DFT results

Compound	Case	Functional	Remark	Mean ICOHP per Br–Pd bond for Br adsorbed in an fcc hollow and coordinated to 3 Pd [eV]	Mean ICOBI per Br–Pd bond for Br adsorbed in an fcc hollow and coordinated to 3 Pd
initially bare Pd(111), after adsorbing 3.8 Br per nm²	0.79 nm² cell	r²SCAN+rVV10	from a provisional projection; its electronic state is in doubt; r2SCAN+rVV10's magnetism here may be an artefact	-1.56	0.25